Computed values

HSE06 ΔSCF on r2SCAN geometries run on amorphous form of InGaZnO4, Ga atom (with a share of the trapped electrons; neighbours O at 1.83, 1.86 and 1.87 Å; nearest metal In at 2.75 Å; 1.43 Å from the defect) at an O vacancy with one H 4.0 Å away (charge -1; as H on metal; the missing O was bonded to 1 In, 1 Ga and 1 Zn; the metals nearest to the vacant site are Ga at 1.4 Å, In at 1.7 Å, Zn at 2.2 Å, Zn at 3.3 Å and In at 3.5 Å) (remark: not checked against measurements; a learned potential made the glass; metals trap two of the electrons, and in HSE06 such forms are almost never as stable as charge +1; without the cell's charged background, about 0.2 eV higher per unit of positive charge) finished: core-level Ga 2p binding-energy shift (relative to its element's mean in the defect-free film) = -0.53 eV
r2SCAN ΔSCF run on a-InGaZnO (In:Ga:Zn = 3:2:1), Ga atom (neighbours O at 1.85, 1.89, 1.97 and 2.18 Å; H at 1.67 Å; nearest metal In at 3.05 Å; 1.67 Å from the defect) at an O vacancy holding one H (charge +1; as H on metal; the missing O was bonded to 1 In, 1 Ga and 1 Zn; nearest metals Ga at 1.7 Å, In at 2.0 Å, Zn at 3.2 Å, Ga at 3.2 Å and In at 3.7 Å) (remark: not checked against measurements; a learned potential made the glass; includes a lasting rearrangement of the glass; without the cell's charged background, about 0.2 eV higher per unit of positive charge) finished: core-level Ga 2p binding-energy shift (relative to its element's mean in the defect-free film) = 0.33 eV
HSE06 ΔSCF on r2SCAN geometries run on Ga-Zn-O in the amorphous phase (Ga:Zn at. ratio 5:1), Ga atom (with a share of the trapped electrons; neighbours O at 1.84, 1.89 and 1.93 Å; nearest metal Ga at 2.39 Å; 2.46 Å from the defect) at an O vacancy holding one H (charge -1; as H on metal; the missing O was bonded to 3 Ga; nearest metals Ga at 1.9 Å, Ga at 2.0 Å, Ga at 2.5 Å, Ga at 2.9 Å and Zn at 3.0 Å) (remark: not checked against measurements; a learned potential made the glass; metals trap two of the electrons; includes a lasting rearrangement of the glass; without the cell's charged background, about 0.2 eV higher per unit of positive charge) finished: core-level Ga 2p binding-energy shift (relative to its element's mean in the defect-free film) = -0.98 eV
LAK ΔSCF on r2SCAN geometries run on a-InGaZnO (In:Ga:Zn = 1:1:4), Ga atom (neighbours O at 1.83, 1.85 and 1.88 Å; H at 1.63 Å; nearest metal Zn at 2.96 Å; 1.63 Å from the defect) at an O vacancy holding two H (charge +2; as one H on metal and a hydroxyl; the missing O was bonded to 1 In, 1 Ga and 2 Zn; nearest metals Ga at 1.9 Å, Zn at 2.0 Å, In at 2.6 Å, Ga at 3.3 Å and Zn at 3.5 Å) (remark: not checked against measurements; a learned potential made the glass; the structure isn't a minimum in HSE06; without the cell's charged background, about 0.2 eV higher per unit of positive charge) finished: core-level Ga 2p binding-energy shift (relative to its element's mean in the defect-free film) = 0.43 eV
HSE06 ΔSCF run on pseudomorphic Al0.25Ga0.75N layer on a GaN(0001) substrate, Ga atom (bonded to 4 N at 1.91 to 1.96 Å; 3.7 Å from the defect's centre; 3.6 Å into the Al0.25Ga0.75N from the interface at the N face (000-1) of GaN) at interstitial H (charge -1; 0.3 Å into the Al0.25Ga0.75N from the interface at the N face (000-1) of GaN) in a stack (remark: atoms' shifts narrowly missed their lab check; one small model of the interface; the alloy is an ordered stand-in) finished: core-level Ga 2p binding-energy shift (relative to the same atom without the defect) = -0.47 eV
HSE06 ΔSCF on r2SCAN geometries run on a-InGaZnO (In:Ga:Zn = 1:4:1), Ga atom (neighbours O at 1.89, 1.93, 1.95, 2.01 and 2.28 Å; H at 1.77 Å; nearest metal Ga at 2.97 Å; 1.77 Å from the defect) at interstitial H (charge -1; as H on metal; nearest metals Ga at 1.8 Å, In at 1.9 Å, Ga at 2.2 Å, Ga at 3.2 Å and Ga at 3.3 Å) (remark: not checked against measurements; a learned potential made the glass; usually not the lowest form at this charge; includes a lasting rearrangement of the glass; without the cell's charged background, about 0.2 eV higher per unit of positive charge) finished: core-level Ga 2p binding-energy shift (relative to its element's mean in the defect-free film) = -0.34 eV
LAK ΔSCF on r2SCAN geometries run on a-InGaZnO (In:Ga:Zn = 1:3:6), Ga atom (neighbours O at 1.80, 1.80 and 1.83 Å; H at 1.69 Å; nearest metal Ga at 3.04 Å; 1.69 Å from the defect) at an O vacancy holding two H (charge +2; as one H on metal and a hydroxyl; the missing O was bonded to 2 Ga and 1 Zn; nearest metals Ga at 1.8 Å, Ga at 1.9 Å, Zn at 2.6 Å, Zn at 3.2 Å and Ga at 3.4 Å) (remark: not checked against measurements; a learned potential made the glass; without the cell's charged background, about 0.2 eV higher per unit of positive charge) finished: core-level Ga 2p binding-energy shift (relative to its element's mean in the defect-free film) = 0.18 eV
LAK ΔSCF on r2SCAN geometries run on amorphous Ga-Zn oxide (Ga:Zn = 1:1), Ga atom (with a share of the trapped electrons; neighbours O at 1.91, 1.91 and 1.94 Å; nearest metal Ga at 2.49 Å; 1.78 Å from the defect) at an O vacancy holding one H (charge -1; as H on metal; the missing O was bonded to 2 Ga and 1 Zn; nearest metals Ga at 1.2 Å, Ga at 1.8 Å, Zn at 2.1 Å, Ga at 3.4 Å and Ga at 3.7 Å) (remark: not checked against measurements; a learned potential made the glass; metals trap two of the electrons; without the cell's charged background, about 0.2 eV higher per unit of positive charge) finished: core-level Ga 2p binding-energy shift (relative to its element's mean in the defect-free film) = -0.27 eV